Relaxed structures from a DFT study of Ge on Al's site in Al4Sb3As (P-43m)

They can include metastable forms and reference structures, such as a clean host or a free molecule. Learned potentials proposed many of the starting structures, and made any amorphous part.

A periodic cell (Al23As6GeSb18, charge +1), relaxed in r2SCAN+rVV10:
48
Lattice="-6.0351 -6.0351 6.0351 -6.0351 6.0351 6.0351 -6.0351 0 -12.0703" pbc="T T T"
Al -7.482 -1.444 -10.604
Al -7.488 1.4 -7.465
Sb -9.041 -3.021 -6.067
As -12.051 -6.014 -6.017
As -6.037 -0.011 -6.013
Sb -9.047 3.011 -6.044
Ge -10.593 -4.554 -4.56
Al -7.477 -1.458 -4.558
Al -10.623 1.444 -4.588
Al -4.592 1.452 -4.568
Sb -12.103 -3.019 -3.009
Sb -9.048 0.007 -3.019
Sb -3.012 -0.001 -3.005
Sb -12.075 3.015 -3.012
Al -13.501 1.401 -1.463
Al -10.59 -1.455 -1.449
Al -16.637 -1.445 -1.447
Al -4.588 -1.438 -1.438
Al -7.475 1.452 -1.441
Al -10.65 4.583 -1.433
Sb -9.054 -3.029 0.009
As -12.05 -0.01 -0.013
As -6.035 0.007 0.005
Sb -9.04 3.036 -0.008
Al -13.499 -1.457 1.408
Al -7.482 -1.444 1.439
Al -10.607 1.453 1.432
Al -7.479 4.606 1.445
Al -4.601 1.453 1.465
Sb -12.08 -3.003 3.023
Sb -6.038 -3.026 3.001
Sb -15.079 -0.027 3.015
Sb -9.049 0.001 3.009
Sb -3.03 -0.017 3.03
Sb -12.052 3.01 3.017
Sb -6.046 3.038 3.027
Al -7.484 -4.561 4.589
Al -10.624 -1.435 4.583
Al -4.631 -1.449 4.586
Al -13.505 1.469 4.592
Al -7.487 1.455 4.581
Sb -9.074 -3.025 6.032
As -12.069 0.008 6.027
As -6.038 0.013 6.032
Sb -9.04 3.033 6.03
Al -7.489 -1.451 7.434
Al -10.611 1.453 7.468
Sb -9.044 -0.018 9.035

A periodic cell (Al23As6GeSb18, charge -1), relaxed in r2SCAN+rVV10 with forces of up to 0.20 eV/Å left:
48
Lattice="-6.0351 -6.0351 6.0351 -6.0351 6.0351 6.0351 -6.0351 0 -12.0703" pbc="T T T"
Al -10.597 -1.456 -7.455
Al -7.466 1.485 -7.521
As -6.01 0.074 -6.061
Sb -8.988 -2.934 -5.978
As -12.064 -0.004 -6.027
Sb -9.055 3.02 -6.04
Ge -10.689 -4.596 -4.651
Al -13.485 -1.448 -4.559
Al -7.413 -1.379 -4.591
Al -10.619 1.45 -4.579
Al -4.586 1.495 -4.611
Sb -3.057 -0.014 -3.066
Sb -6.043 -3.001 -3.007
Sb -15.078 -0.007 -2.989
Sb -9.044 0 -3.015
Sb -12.085 3.021 -3.017
Sb -12.007 -2.931 -2.948
Al -7.485 1.465 -1.456
Al -10.628 4.64 -1.479
Al -4.586 -1.454 -1.446
Al -10.601 -1.395 -1.374
Al -13.528 1.478 -1.4
Sb -9.012 -2.997 0.013
As -12.068 0.049 0.042
As -6.031 0.003 -0.022
Sb -9.077 3.032 -0.033
Al -4.571 1.415 1.415
Al -7.493 4.553 1.445
Al -13.538 -1.41 1.453
Al -7.447 -1.439 1.469
Al -10.62 1.484 1.472
Sb -12.075 -2.993 3.015
Sb -6.027 -3.037 3.048
Sb -9.05 0 3.024
Sb -3.006 -0.022 3.006
Sb -15.057 0.067 3.044
Sb -6.038 2.952 2.973
Al -4.617 4.524 4.533
Al -7.509 -4.659 4.553
Al -10.599 -1.464 4.61
Al -13.479 1.447 4.622
Al -7.475 1.439 4.601
As -6.174 5.841 5.877
Sb -9.008 -3.035 6.039
Sb -9.107 2.956 6.034
As -12.062 -0.045 6.07
Al -7.532 4.523 7.437
Al -10.64 1.4 7.512

A periodic cell (Al23As6GeSb18, atomic moments summing to 0.4 μB), relaxed in r2SCAN+rVV10 with forces of up to 0.14 eV/Å left:
48
Lattice="-6.0351 -6.0351 6.0351 -6.0351 6.0351 6.0351 -6.0351 0 -12.0703" pbc="T T T"
Al -7.482 1.434 -7.494
Sb -9.015 -2.979 -6.038
As -6.029 0.023 -6.038
Sb -9.054 3.013 -6.046
Ge -10.632 -4.574 -4.596
Al -7.452 -1.428 -4.576
Al -10.625 1.444 -4.59
Al -4.592 1.465 -4.592
Sb -12.069 -2.975 -2.979
Sb -15.083 -0.015 -3.02
Sb -9.05 0.001 -3.023
Sb -3.034 -0.014 -3.04
Sb -12.082 3.014 -3.02
Al -7.483 1.454 -1.454
Al -10.642 4.605 -1.459
Al -10.595 -1.433 -1.421
Al -4.59 -1.449 -1.447
Al -13.516 1.432 -1.439
Sb -9.038 -3.02 0.008
As -12.058 0.012 0.006
As -6.037 0.002 -0.013
Sb -9.062 3.029 -0.025
Al -13.518 -1.438 1.424
Al -7.469 -1.445 1.448
Al -4.589 1.431 1.437
Al -10.616 1.462 1.446
Al -7.486 4.576 1.437
Sb -12.08 -3.004 3.013
Sb -6.035 -3.035 3.017
Sb -15.062 0.007 3.034
Sb -9.052 -0.003 3.012
Sb -3.021 -0.023 3.013
Sb -12.066 3.016 3.018
Sb -6.044 2.995 2.998
Al -7.499 -4.612 4.566
Al -10.616 -1.453 4.59
Al -4.602 -1.456 4.593
Al -7.483 1.443 4.585
Al -13.494 1.454 4.604
Al -4.595 4.559 4.559
Sb -9.047 -3.035 6.029
As -12.066 -0.018 6.043
As -6.037 0.001 6.032
Sb -9.072 2.994 6.025
As -6.086 5.962 5.971
Al -7.475 -1.454 7.465
Al -10.625 1.428 7.483
Al -7.506 4.557 7.463

A periodic cell (Al23As6GeSb18, charge -1), relaxed in r2SCAN+rVV10 with forces of up to 0.12 eV/Å left:
48
Lattice="-6.0351 -6.0351 6.0351 -6.0351 6.0351 6.0351 -6.0351 0 -12.0703" pbc="T T T"
Al -7.495 1.423 -7.522
Sb -9.076 -3.014 -6.081
As -6 0.06 -6.058
Sb -9.065 3.014 -6.085
As -11.993 -5.984 -5.965
Al -7.468 -1.417 -4.692
Al -10.622 1.472 -4.583
Al -4.56 1.479 -4.593
Ge -9.503 -3.472 -3.479
Sb -12.109 -3.019 -3.046
Sb -6.102 -3.028 -3.023
Sb -9.077 -0.03 -3.043
Sb -3.036 -0.028 -3.038
Sb -12.132 3.016 -3.035
Sb -6.063 3.017 -3.038
Al -4.623 -1.468 -1.471
Al -7.509 1.426 -1.474
Al -10.674 4.59 -1.472
Al -10.718 -1.424 -1.435
Al -13.544 1.419 -1.45
Sb -9.054 -3.022 -0.052
As -6.045 -0.002 -0.013
As -12.082 0.052 0.037
Sb -9.077 3.017 -0.034
Al -7.489 -1.471 1.421
Al -13.534 -1.446 1.403
Al -4.581 1.429 1.446
Al -7.495 4.551 1.44
Al -10.628 1.48 1.474
Sb -6.082 -3.057 3.02
Sb -3.022 -0.063 2.991
Sb -15.103 -0.043 3.004
Sb -9.073 -0.034 3.001
Sb -6.05 2.981 3.002
Al -7.444 -4.721 4.618
Al -10.626 -1.488 4.595
Al -4.643 -1.452 4.578
Al -13.495 1.329 4.616
Al -7.517 1.435 4.566
Al -4.696 4.601 4.617
Sb -9.038 -3.072 5.999
As -6.05 0.024 6.026
Sb -9.089 2.997 6.016
As -12.027 -0.046 6.086
Al -7.491 -1.453 7.432
Al -7.459 4.606 7.364
Al -10.605 1.43 7.516
Sb -9.063 -0.065 9.062

A periodic cell (Al47As12GeSb36, atomic moments summing to 0.5 μB), relaxed in r2SCAN+rVV10:
96
Lattice="6.0351 12.0703 6.0351 6.0351 6.0351 -12.0703 -6.0351 12.0703 -6.0351" pbc="T T T"
Al 1.432 16.672 -13.529
Sb 3.027 9.041 -12.07
As 0.009 12.072 -12.07
Sb -3.015 15.086 -12.071
Sb 3.015 15.101 -12.084
As 0.001 18.107 -12.058
Sb 3.025 21.13 -12.061
Al 4.597 10.62 -10.632
Al 1.45 13.526 -10.626
Al -1.45 16.657 -10.619
Al 4.587 16.662 -10.625
Al 1.451 19.561 -10.62
Al 4.594 22.701 -10.614
Sb 3.025 6.032 -9.059
Sb 0.002 9.051 -9.052
Sb 3.025 12.066 -9.059
Sb 6.03 15.085 -9.052
Sb 3.022 18.107 -9.053
Sb 6.033 27.154 -9.057
Sb 6.039 9.094 -8.997
Sb -0.003 15.081 -9.045
Sb 6.042 21.122 -9.047
Sb 3.02 24.145 -9.049
Al 4.594 7.473 -7.485
Al 1.453 10.622 -7.488
Al -1.448 13.507 -7.48
Al 4.587 13.518 -7.481
Al 1.453 16.657 -7.489
Al 7.48 16.657 -7.485
Al 4.589 19.557 -7.482
Al 1.452 22.697 -7.483
Al 7.49 22.693 -7.479
Al 4.592 25.59 -7.481
Al 7.494 10.657 -7.45
As 0.004 6.037 -6.03
Sb 3.026 9.045 -6.04
As 0.014 12.072 -6.037
As 6.025 12.083 -6.012
Sb -2.963 15.128 -6.034
Sb 3.022 15.09 -6.035
Sb 9.034 15.068 -6.036
As 0.023 18.117 -6.047
As 6.036 18.104 -6.036
Sb 3.029 21.133 -6.034
Al 1.446 7.49 -4.586
Al -1.455 10.637 -4.605
Al 4.583 10.622 -4.585
Ge -4.605 13.534 -4.607
Al 1.453 13.525 -4.586
Al 7.472 13.524 -4.572
Al 10.598 16.628 -4.597
Al -1.414 16.691 -4.578
Al 4.59 16.662 -4.585
Al 1.464 19.558 -4.601
Al 7.484 19.553 -4.588
Al 4.595 22.703 -4.586
Sb -3.015 6.033 -3.017
Sb 3.014 6.031 -3.012
Sb -0.012 9.065 -3.02
Sb 6.037 9.055 -3.015
Sb -2.992 12.08 -2.994
Sb 3.018 12.071 -3.014
Sb 0.011 15.095 -3.013
Sb 6.038 15.097 -3.007
Sb -3.013 18.106 -3.013
Sb 3.023 18.11 -3.017
Sb 0.002 21.104 -3.039
Sb 3.014 24.136 -3.014
Al -1.45 7.488 -1.452
Al 4.592 7.484 -1.451
Al 1.441 22.665 -1.475
Al 1.44 4.585 -1.442
Al 1.447 10.627 -1.45
Al -1.429 13.539 -1.432
Al 4.59 13.522 -1.448
Al 1.458 16.666 -1.444
Al 7.488 16.668 -1.445
Al -1.445 19.559 -1.449
Al 4.592 19.554 -1.446
As 0.002 6.043 0
Sb 3.02 9.051 -0.007
As 0.006 12.07 0.005
As 6.037 12.069 -0.001
Sb 3.024 15.087 0.004
As 0.002 18.108 0
Sb 3.017 21.12 -0.005
Al 1.452 7.488 1.449
Al 4.588 10.622 1.443
Al 1.448 13.524 1.446
Al 7.485 13.518 1.446
Al 1.45 19.555 1.447
Al 4.594 16.659 1.451
Sb 3.008 12.063 3.007
Sb 6.037 15.077 3.022
Al 4.575 13.502 4.571
As 5.967 11.975 5.965

A periodic cell (Al47As12GeSb36, charge +1), relaxed in r2SCAN+rVV10:
96
Lattice="6.0351 12.0703 6.0351 6.0351 6.0351 -12.0703 -6.0351 12.0703 -6.0351" pbc="T T T"
Al 1.411 16.646 -13.505
As 0.001 12.069 -12.066
Sb 3.018 15.098 -12.073
As -0.004 18.1 -12.053
Sb 3.013 21.117 -12.061
Al 4.577 10.632 -10.661
Al 1.449 13.515 -10.62
Al -1.457 16.645 -10.614
Al 4.588 16.662 -10.618
Al 1.447 19.549 -10.609
Al 4.588 22.694 -10.621
Sb 3.033 12.066 -9.051
Sb 6.036 15.092 -9.052
Sb 6.03 21.12 -9.055
Sb 3.016 24.136 -9.053
Sb 6.013 9.056 -9.05
Sb -0.002 15.086 -9.039
Sb 3.017 18.101 -9.048
Sb -0.001 21.119 -9.048
Sb 6.033 27.143 -9.05
Al 4.577 7.444 -7.473
Al 1.457 10.609 -7.493
Al 7.508 10.628 -7.476
Al -1.438 13.48 -7.493
Al 4.596 13.52 -7.482
Al 1.45 16.656 -7.474
Al 7.482 16.662 -7.48
Al 4.585 19.552 -7.481
Al 1.448 22.69 -7.482
Al 7.472 22.696 -7.489
Al 4.581 25.579 -7.477
Sb -3.014 15.092 -6.058
As 0.004 6.034 -6.035
Sb 3.032 9.05 -6.037
As -6.022 12.082 -6.021
As 0.018 12.064 -6.04
As 6.041 12.065 -6.04
Sb 3.022 15.084 -6.037
Sb 9.065 15.1 -6.039
As -0.005 18.1 -6.029
As 6.032 18.103 -6.035
Sb 3.012 21.116 -6.035
Sb 9.037 21.124 -6.038
Al 1.45 7.48 -4.586
Al -1.435 10.611 -4.625
Al 4.597 10.621 -4.584
Ge -4.561 13.54 -4.561
Al 1.462 13.514 -4.589
Al 7.495 13.521 -4.59
Al -1.441 16.663 -4.562
Al 4.588 16.654 -4.587
Al 10.621 16.655 -4.556
Al 7.474 19.55 -4.589
Al 1.445 19.556 -4.575
Al 4.59 22.682 -4.595
Sb 3.02 6.03 -3.003
Sb -0.002 9.064 -3.018
Sb -3.013 12.044 -3.013
Sb 3.022 12.066 -3.019
Sb 0.01 15.082 -3.022
Sb 6.035 15.081 -3.023
Sb 3.017 18.101 -3.02
Sb 9.038 18.102 -3.016
Sb -0.005 21.135 -3.005
Sb 6.034 21.12 -3.019
Sb 3.019 24.137 -3.033
Al 1.41 4.597 -1.458
Al -1.458 7.488 -1.458
Al 4.592 19.543 -1.454
Al 4.588 7.484 -1.44
Al 1.452 10.627 -1.447
Al -1.44 13.54 -1.44
Al 4.588 13.516 -1.45
Al 7.475 16.647 -1.445
Al 1.45 16.659 -1.446
Al -1.443 19.554 -1.442
Al 1.479 22.69 -1.45
As -0.003 6.049 -0.003
Sb 3.019 9.057 0
As -0.002 12.068 -0.002
As 6.035 12.067 -0.003
Sb 3.015 15.085 -0.004
Sb 9.051 15.084 -0.001
As 0 18.101 0
Sb 3.02 21.108 -0.002
Al 1.447 7.496 1.448
Al 4.59 10.627 1.447
Al 7.481 13.514 1.439
Al 4.581 16.661 1.437
Al 1.448 19.543 1.448
Al 1.451 13.52 1.452
Sb 3.014 6.045 3.014
Sb 3.026 12.068 3.026
Sb 6.032 15.089 3.001
Sb 3.016 18.1 3.016
Al 4.583 13.547 4.582

A periodic cell (Al47As12GeSb36, charge -1), relaxed in r2SCAN+rVV10:
96
Lattice="6.0351 12.0703 6.0351 6.0351 6.0351 -12.0703 -6.0351 12.0703 -6.0351" pbc="T T T"
Sb -0.001 15.097 -15.096
Al 1.457 16.698 -13.551
Sb 3.06 9.03 -12.064
As 0.022 12.07 -12.07
Sb -3.011 15.087 -12.065
Sb 3.013 15.107 -12.094
As 0.005 18.113 -12.07
Sb 3.029 21.141 -12.061
Al 4.62 10.611 -10.596
Al 1.461 13.532 -10.634
Al -1.444 16.666 -10.622
Al 4.588 16.661 -10.636
Al 1.457 19.561 -10.626
Al 4.598 22.702 -10.608
Sb 3.049 6.031 -9.062
Sb 0.01 9.05 -9.051
Sb 3.02 12.071 -9.064
Sb -0.005 15.078 -9.062
Sb 6.024 15.083 -9.062
Sb 3.03 18.11 -9.057
Sb 0.006 21.13 -9.053
Sb 6.083 9.127 -8.975
Sb -3.023 12.065 -9.026
Sb 6.055 21.131 -9.046
Sb 3.024 24.154 -9.045
Al 4.616 7.505 -7.497
Al 1.451 10.63 -7.483
Al -1.459 13.54 -7.458
Al 4.582 13.516 -7.481
Al 1.455 16.648 -7.504
Al 7.475 16.647 -7.49
Al 4.599 19.561 -7.484
Al 1.456 22.7 -7.48
Al 7.514 22.68 -7.464
Al 4.605 25.593 -7.478
Al 7.485 10.677 -7.422
As 0.047 18.125 -6.071
As 0.005 6.035 -6.018
Sb 3.012 9.043 -6.043
Sb -3.02 9.063 -6.042
As 0.004 12.078 -6.034
As 6.003 12.091 -5.99
Sb 8.989 15.03 -6.04
Sb 3.022 15.095 -6.034
Sb -2.937 15.162 -5.992
As 6.043 18.107 -6.035
Sb 3.048 21.15 -6.036
Ge -4.666 13.503 -4.669
Al 1.44 7.496 -4.578
Al 4.57 10.614 -4.582
Al -1.477 10.664 -4.583
Al 1.447 13.527 -4.582
Al 7.441 13.512 -4.553
Al 10.569 16.587 -4.637
Al -1.385 16.711 -4.588
Al 4.593 16.666 -4.583
Al 1.485 19.547 -4.633
Al 7.501 19.55 -4.584
Al 4.604 22.716 -4.572
Sb -0.001 21.065 -3.085
Sb 0.012 2.994 -2.984
Sb -3.009 6.034 -3.013
Sb 3.01 6.035 -3.019
Sb -0.02 9.073 -3.028
Sb -3.003 12.143 -3.007
Sb 3.016 12.075 -3.009
Sb 0.013 15.106 -3.009
Sb 6.037 15.116 -2.991
Sb -3.009 18.096 -3.013
Sb 3.028 18.119 -3.015
Al 4.593 7.481 -1.458
Al -1.451 19.556 -1.455
Al 1.403 22.622 -1.506
Al 1.475 4.575 -1.419
Al -1.441 7.488 -1.445
Al 1.438 10.625 -1.45
Al -1.437 13.537 -1.441
Al 4.591 13.526 -1.44
Al 1.466 16.666 -1.44
Al 7.503 16.681 -1.436
Al 4.596 19.557 -1.434
As 0.007 6.034 0.004
Sb 3.013 9.047 -0.015
As 0 12.076 -0.003
As 6.039 12.071 0.004
Sb 3.03 15.095 0.015
As 0.005 18.112 0.001
Al 4.583 10.613 1.437
Al 1.435 13.519 1.431
Al 1.458 7.476 1.454
Al 7.492 13.515 1.46
Al 4.61 16.645 1.474
Al 1.455 19.558 1.45
Sb 2.977 12.053 2.973
Al 4.552 13.445 4.547
As 5.858 11.843 5.853

A periodic cell (Al47As12GeSb36, atomic moments summing to 0.4 μB), relaxed in r2SCAN+rVV10:
96
Lattice="6.0351 12.0703 6.0351 6.0351 6.0351 -12.0703 -6.0351 12.0703 -6.0351" pbc="T T T"
Sb -0.002 15.094 -15.092
Al 1.44 16.669 -13.523
Sb 3.03 9.046 -12.071
As 0.008 12.071 -12.069
Sb -3.013 15.088 -12.068
Sb 3.016 15.1 -12.077
As -0.001 18.105 -12.064
Sb 3.022 21.128 -12.059
Al 4.595 10.624 -10.627
Al 1.454 13.522 -10.626
Al -1.449 16.657 -10.617
Al 4.59 16.662 -10.627
Al 1.45 19.554 -10.619
Al 4.593 22.698 -10.615
Sb 3.029 6.032 -9.058
Sb 0.005 9.053 -9.052
Sb 3.025 12.071 -9.056
Sb 0 15.085 -9.052
Sb 6.031 15.088 -9.057
Sb 3.021 18.106 -9.054
Sb 6.043 21.127 -9.05
Sb 6.043 9.097 -9.01
Sb -3.019 12.069 -9.046
Sb 3.02 24.145 -9.049
Al 4.595 7.478 -7.483
Al 1.456 10.622 -7.487
Al 7.5 10.652 -7.452
Al -1.446 13.513 -7.476
Al 4.589 13.519 -7.482
Al 1.451 16.656 -7.487
Al 7.476 16.657 -7.485
Al 4.592 19.556 -7.485
Al 1.45 22.694 -7.482
Al 7.492 22.692 -7.477
Al 4.593 25.589 -7.481
As 0.003 6.037 -6.029
Sb -3.019 9.058 -6.04
Sb 3.021 9.05 -6.037
As 0.009 12.069 -6.038
As 6.027 12.08 -6.019
Sb -2.975 15.131 -6.029
Sb 3.02 15.09 -6.036
Sb 9.029 15.068 -6.045
As 0.018 18.115 -6.045
As 6.037 18.108 -6.033
Sb 3.029 21.132 -6.037
Al 1.446 7.488 -4.583
Al -1.451 10.634 -4.598
Al 4.585 10.621 -4.585
Ge -4.593 13.524 -4.593
Al 1.453 13.52 -4.588
Al 7.472 13.519 -4.574
Al 10.597 16.628 -4.605
Al -1.416 16.686 -4.573
Al 4.59 16.659 -4.587
Al 1.463 19.554 -4.6
Al 7.489 19.553 -4.587
Al 4.595 22.699 -4.585
Sb 0.003 3.011 -3.007
Sb -3.013 6.034 -3.016
Sb 3.017 6.037 -3.013
Sb -0.005 9.065 -3.021
Sb 6.037 9.055 -3.018
Sb -2.99 12.083 -2.992
Sb 3.017 12.071 -3.016
Sb 0.012 15.093 -3.016
Sb 6.035 15.098 -3.008
Sb 3.024 18.11 -3.018
Sb -0.009 21.103 -3.043
Al 1.434 22.663 -1.477
Al 1.445 4.59 -1.442
Al -1.449 7.49 -1.45
Al 4.591 7.484 -1.448
Al 1.446 10.626 -1.447
Al -1.432 13.538 -1.433
Al 4.587 13.521 -1.445
Al 1.458 16.663 -1.445
Al 7.489 16.664 -1.442
Al -1.445 19.551 -1.447
Al 4.592 19.555 -1.444
As 0 6.04 -0.001
Sb 3.016 9.053 -0.006
As 0.005 12.074 0.003
As 6.039 12.073 0
Sb 3.022 15.092 0.005
As 0.006 18.106 0.004
Al 1.449 7.487 1.447
Al 4.587 10.623 1.439
Al 1.448 13.52 1.446
Al 7.486 13.519 1.45
Al 4.595 16.655 1.454
Al 1.453 19.556 1.45
Sb 3.019 6.041 3.016
Sb 3.003 12.058 3.001
Al 4.565 13.498 4.563
As 5.964 11.987 5.96

A periodic cell (Al23As6GeSb18, charge +1), relaxed in HSE06:
48
Lattice="-6.0351 -6.0351 6.0351 -6.0351 6.0351 6.0351 -6.0351 0 -12.0703" pbc="T T T"
Al -7.486 -1.447 -10.6
Al -7.492 1.403 -7.468
Sb -9.041 -3.021 -6.068
As -12.051 -6.014 -6.017
As -6.037 -0.012 -6.014
Sb -9.047 3.012 -6.045
Ge -10.59 -4.552 -4.556
Al -7.48 -1.461 -4.555
Al -10.619 1.447 -4.585
Al -4.589 1.454 -4.565
Sb -12.103 -3.019 -3.009
Sb -9.048 0.007 -3.019
Sb -3.012 -0.001 -3.005
Sb -12.075 3.015 -3.012
Al -10.587 -1.458 -1.453
Al -16.634 -1.448 -1.451
Al -13.505 1.404 -1.467
Al -4.584 -1.441 -1.442
Al -7.479 1.455 -1.444
Al -10.646 4.58 -1.436
Sb -9.054 -3.029 0.009
As -12.05 -0.01 -0.013
As -6.035 0.007 0.005
Sb -9.04 3.037 -0.009
Al -13.502 -1.46 1.412
Al -7.485 -1.447 1.443
Al -10.604 1.455 1.436
Al -7.482 4.603 1.448
Al -4.597 1.455 1.468
Sb -12.08 -3.003 3.023
Sb -6.038 -3.026 3.001
Sb -15.079 -0.027 3.015
Sb -9.049 0.001 3.009
Sb -3.03 -0.016 3.03
Sb -12.051 3.01 3.017
Sb -6.045 3.038 3.027
Al -7.488 -4.559 4.585
Al -4.627 -1.453 4.582
Al -10.621 -1.438 4.579
Al -13.509 1.471 4.589
Al -7.49 1.457 4.578
Sb -9.073 -3.024 6.031
As -12.069 0.008 6.027
As -6.039 0.013 6.032
Sb -9.04 3.033 6.03
Al -7.492 -1.454 7.438
Al -10.607 1.455 7.471
Sb -9.044 -0.017 9.035

A periodic cell (Al23As6GeSb18, charge -1), relaxed in HSE06:
48
Lattice="-6.0351 -6.0351 6.0351 -6.0351 6.0351 6.0351 -6.0351 0 -12.0703" pbc="T T T"
Sb -9.036 -0.015 -9.066
Al -10.589 -1.454 -7.461
Al -7.467 1.487 -7.516
As -6.007 0.066 -6.059
Sb -8.977 -2.928 -5.985
As -12.062 -0.004 -6.027
Sb -9.054 3.025 -6.04
Ge -10.682 -4.591 -4.647
Al -13.49 -1.452 -4.554
Al -7.418 -1.383 -4.583
Al -10.614 1.457 -4.577
Al -4.581 1.492 -4.61
Sb -3.059 -0.01 -3.063
Sb -6.04 -3.005 -3.005
Sb -15.082 -0.009 -2.987
Sb -9.044 0.008 -3.014
Sb -12.081 3.024 -3.019
Sb -12.011 -2.928 -2.94
Al -4.583 -1.457 -1.452
Al -7.486 1.466 -1.458
Al -10.618 4.631 -1.479
Al -10.599 -1.394 -1.382
Al -13.528 1.481 -1.411
Sb -9.016 -2.997 0.012
As -12.069 0.048 0.042
As -6.031 -0.001 -0.019
Sb -9.072 3.028 -0.024
Al -4.57 1.42 1.42
Al -7.498 4.56 1.448
Al -13.539 -1.412 1.461
Al -7.454 -1.444 1.472
Al -10.616 1.481 1.476
Sb -12.071 -2.997 3.014
Sb -6.026 -3.032 3.049
Sb -9.047 0.001 3.026
Sb -6.044 2.955 2.968
Sb -15.054 0.064 3.05
Al -7.515 -4.656 4.548
Al -4.623 4.518 4.529
Al -10.597 -1.465 4.603
Al -13.485 1.448 4.618
Al -7.478 1.442 4.596
As -6.194 5.825 5.864
Sb -9.013 -3.034 6.038
Sb -9.11 2.955 6.031
As -12.058 -0.039 6.069
Al -7.539 4.514 7.439
Al -10.635 1.406 7.518

A periodic cell (Al23As6GeSb18, net moment 1 μB), relaxed in HSE06:
48
Lattice="-6.0351 -6.0351 6.0351 -6.0351 6.0351 6.0351 -6.0351 0 -12.0703" pbc="T T T"
Al -7.483 1.45 -7.497
Sb -9.008 -2.968 -6.022
As -12.069 0.006 -6.033
As -6.025 0.031 -6.043
Sb -9.054 3.024 -6.046
Ge -10.629 -4.566 -4.592
Al -7.449 -1.417 -4.57
Al -10.619 1.458 -4.584
Al -4.588 1.472 -4.59
Sb -12.052 -2.965 -2.971
Sb -6.031 -3.014 -3.014
Sb -15.082 -0.013 -3.015
Sb -9.051 0.007 -3.02
Sb -3.038 -0.002 -3.037
Sb -12.085 3.023 -3.019
Al -7.485 1.46 -1.453
Al -10.634 4.604 -1.461
Al -10.593 -1.422 -1.414
Al -4.586 -1.449 -1.45
Al -13.523 1.445 -1.44
Sb -9.038 -3.014 0.008
As -12.065 0.022 0.015
As -6.033 0.004 -0.009
Sb -9.06 3.031 -0.017
Al -13.525 -1.434 1.438
Al -4.581 1.441 1.438
Al -7.493 4.581 1.447
Al -7.473 -1.445 1.453
Al -10.611 1.466 1.457
Sb -12.078 -3.001 3.016
Sb -6.04 -3.025 3.025
Sb -15.06 0.025 3.042
Sb -9.046 0.001 3.019
Sb -3.021 -0.015 3.017
Sb -6.043 2.995 2.993
Al -7.502 -4.609 4.567
Al -10.614 -1.45 4.589
Al -4.594 -1.455 4.595
Al -13.493 1.463 4.608
Al -7.484 1.453 4.586
Al -4.6 4.555 4.553
Sb -9.043 -3.024 6.027
Sb -9.078 2.995 6.03
As -6.106 5.946 5.957
As -12.063 -0.014 6.052
Al -7.475 -1.454 7.476
Al -10.624 1.436 7.497
Al -7.516 4.556 7.466

A periodic cell (Al23As6GeSb18, charge +1), relaxed in DD-RSH-CAM:
48
Lattice="-6.0351 -6.0351 6.0351 -6.0351 6.0351 6.0351 -6.0351 0 -12.0703" pbc="T T T"
Al -7.485 -1.446 -10.601
Al -7.491 1.402 -7.468
Sb -9.041 -3.021 -6.068
As -12.051 -6.014 -6.017
As -6.037 -0.012 -6.014
Sb -9.047 3.012 -6.045
Ge -10.591 -4.553 -4.557
Al -7.48 -1.46 -4.555
Al -10.62 1.446 -4.586
Al -4.59 1.454 -4.565
Sb -12.103 -3.019 -3.009
Sb -9.048 0.007 -3.019
Sb -3.012 -0.001 -3.005
Sb -12.075 3.015 -3.012
Al -10.588 -1.458 -1.452
Al -16.635 -1.447 -1.45
Al -13.504 1.403 -1.466
Al -4.585 -1.441 -1.441
Al -7.478 1.454 -1.444
Al -10.647 4.58 -1.435
Sb -9.054 -3.029 0.009
As -12.05 -0.01 -0.013
As -6.035 0.007 0.005
Sb -9.04 3.037 -0.009
Al -13.501 -1.459 1.411
Al -7.484 -1.446 1.442
Al -10.605 1.455 1.435
Al -7.481 4.604 1.448
Al -4.598 1.454 1.468
Sb -12.08 -3.003 3.023
Sb -6.038 -3.026 3.001
Sb -15.079 -0.027 3.015
Sb -9.049 0.001 3.009
Sb -3.03 -0.016 3.03
Sb -12.051 3.01 3.017
Sb -6.045 3.038 3.027
Al -7.487 -4.559 4.586
Al -4.628 -1.452 4.583
Al -10.622 -1.438 4.58
Al -13.508 1.471 4.589
Al -7.49 1.456 4.578
Sb -9.073 -3.024 6.031
As -12.069 0.008 6.027
As -6.039 0.013 6.032
Sb -9.04 3.033 6.03
Al -7.491 -1.453 7.437
Al -10.608 1.455 7.471
Sb -9.044 -0.017 9.035

A periodic cell (Al23As6GeSb18, charge -1), relaxed in DD-RSH-CAM with forces of up to 0.17 eV/Å left:
48
Lattice="-6.0351 -6.0351 6.0351 -6.0351 6.0351 6.0351 -6.0351 0 -12.0703" pbc="T T T"
Al -10.595 -1.458 -7.457
Al -7.469 1.487 -7.524
As -6.01 0.074 -6.061
Sb -8.988 -2.934 -5.979
As -12.064 -0.004 -6.027
Sb -9.055 3.02 -6.04
Ge -10.686 -4.594 -4.648
Al -13.488 -1.451 -4.556
Al -7.415 -1.381 -4.588
Al -10.617 1.452 -4.576
Al -4.583 1.497 -4.609
Sb -3.057 -0.014 -3.066
Sb -6.043 -3.001 -3.006
Sb -15.078 -0.006 -2.989
Sb -9.044 0 -3.015
Sb -12.085 3.021 -3.017
Sb -12.007 -2.931 -2.948
Al -7.488 1.466 -1.459
Al -10.626 4.638 -1.482
Al -4.583 -1.456 -1.449
Al -10.598 -1.397 -1.377
Al -13.531 1.479 -1.402
Sb -9.012 -2.997 0.013
As -12.068 0.049 0.042
As -6.031 0.002 -0.022
Sb -9.077 3.032 -0.033
Al -4.568 1.417 1.417
Al -7.496 4.55 1.447
Al -13.541 -1.413 1.456
Al -7.45 -1.441 1.472
Al -10.617 1.486 1.475
Sb -12.075 -2.993 3.015
Sb -6.027 -3.037 3.048
Sb -9.05 0.001 3.024
Sb -3.006 -0.022 3.007
Sb -15.057 0.068 3.044
Sb -6.038 2.952 2.973
Al -4.614 4.522 4.53
Al -7.512 -4.657 4.55
Al -10.596 -1.467 4.607
Al -13.482 1.449 4.62
Al -7.478 1.441 4.598
As -6.174 5.841 5.877
Sb -9.008 -3.034 6.039
Sb -9.107 2.956 6.034
As -12.062 -0.045 6.071
Al -7.534 4.52 7.44
Al -10.637 1.402 7.515
